Cu2Ge4SiSe7 (Imm2); r²SCAN; m<sub>e</sub>* 0.45 m_e
CdAl<sub>2</sub>Te<sub>4</sub> (P-3m1, trigonal); r²SCAN; m<sub>e</sub>* 0.23 m_e
TiGeTe<sub>6</sub> (C2/m, monoclinic); r2SCAN+D4; m<sub>e</sub>* 0.29 m_e
anatase-type SnO<sub>2</sub> (I4<sub>1</sub>/amd, tetragonal); r²SCAN; m<sub>e</sub>* 0.25 m_e; vs observed: SnO2 (P42/mnm): electron mass = 0.3 m_e (density-of-states)
TlAuCl<sub>4</sub> (C2/c, monoclinic); r²SCAN; m<sub>e</sub>* 3.90 m_e
SrCaSn (Pnma, orthorhombic); r²SCAN; m<sub>e</sub>* 0.26 m_e
double perovskite Rb<sub>2</sub>AgSbCl<sub>6</sub>; r2SCAN+rVV10; m<sub>e</sub>* 0.37 m_e
In<sub>2</sub>(CN<sub>2</sub>)<sub>3</sub> (C2/m, monoclinic); r²SCAN; m<sub>e</sub>* 0.97 m_e
Sr<sub>3</sub>P<sub>4</sub> (Fdd2, orthorhombic); r²SCAN; m<sub>e</sub>* 0.82 m_e
GeSe (Pnma); r2SCAN+D4; m<sub>e</sub>* 0.27 m_e
BaAg<sub>2</sub>GeS<sub>4</sub> (I-42m, tetragonal); r²SCAN; m<sub>e</sub>* 0.24 m_e
GeSi<sub>5</sub>P<sub>4</sub> (Imm2, orthorhombic); r²SCAN; m<sub>e</sub>* 0.33 m_e
monoclinic Li<sub>2</sub>ZrO<sub>3</sub>; r2SCAN+rVV10; m<sub>e</sub>* 0.78 m_e
BiI<sub>3</sub> (Pnma, orthorhombic); r2SCAN+D4; m<sub>e</sub>* 0.64 m_e
ZrPI (R-3m, rhombohedral); r²SCAN; m<sub>e</sub>* 1.13 m_e
CuTeSeCl (P21/c); r2SCAN+rVV10; m<sub>e</sub>* 1.02 m_e